Calculations on rhombohedral indium bismuth telluride (In2BiTe) [No. 166] with DFT (PBEsol) yield a ΔHf of -0.11 eV/atom.
With r2SCAN meta-GGA, we obtain for monoclinic Ba2N2H [No. 15] a DOS within ~0.2 eV of EF of 0.392 states/eV per atom.
Calculations on orthorhombic copper tin antimonide (CuSnSb) [No. 31] with r2SCAN+rVV10 yield a ΔHf of 0.07 eV/atom.
With BEEF-vdW, we obtain for rhombohedral V4Mo intermetallic [No. 166] (under an applied pressure of 12 GPa) a DOS within ~0.2 eV of EF of 1.359 states/eV per atom.
Calculations on orthorhombic Ca2RhCuGa intermetallic [No. 44] (under an applied pressure of 1.5 GPa) with r2SCAN meta-GGA yield a maximum first-shell bond length around calcium of 3.547 Å and a volumetric strain of -2.186 %.
With r2SCAN+rVV10, we obtain for rock-salt NbC [Fm-3m] a DOS within ~0.4 eV of EF of 0.349 states/eV per atom.
With r2SCAN meta-GGA, we obtain for YGa2AlN4 [Pm] a CBM effective mass of 0.20 m_0.
With DFT (PBEsol), we obtain for tetragonal ZrRh2Ga intermetallic [No. 139] a frequency of the lowest Γ-point optical mode (negative values denote imaginary frequencies) of 143.9 cm^-1, a 300 K lattice-scattering resistivity in the basal plane of 72.62 μΩ cm, a c-axis electron-phonon resistivity at 300 K of 6.072 μΩ cm, a λep of 0.255 and a 300 K electron mean free path of 11.79 nm.